Simulation summary

With r2SCAN meta-GGA, we obtain for an In atom (bonded to 5 O; 3.51 Å from the defect) at interstitial H (charge +1; as a hydroxyl; nearest metals In at 2.7 Å, In at 2.8 Å, Zn at 2.8 Å, In at 2.9 Å and In at 3.1 Å) in amorphous indium zinc oxide with an atomic In:Zn ratio of 2:1 (remark: not checked against measurements; a learned potential made the glass; without the cell's charged background, about 0.2 eV higher per unit of positive charge; with the core hole its sign may differ) an initial-state In 1s core-level binding energy shift relative to the In average in the defect-free film of -0.31 eV and a defect-induced initial-state shift in the In 1s binding energy of the same atom of 0.03 eV.